Calculated properties

DFT-PBEsol run on BaSrTi2O6 (Pmm2), -1% biaxial strain in the (100) plane (remark: doubtful: the cell's symmetry or starting geometry may have kept it from a lower structure) finished: lattice strain perpendicular to the (100) planes = 0.672 %
DFT-PBEsol run on hexagonal CaGa2 (No. 194), under biaxial strain of -1% in the (0001) plane finished: volume = 20.2 Å3/atom